Computed values

- Pt2STeSe2 (P3m1, trigonal): LDA (remark: doubtful: it includes the strain energy of another functional's geometry) energy of mixing from Pt2SSe3 and Pt2STe3 in the P3m1 structure 25.97 meV/atom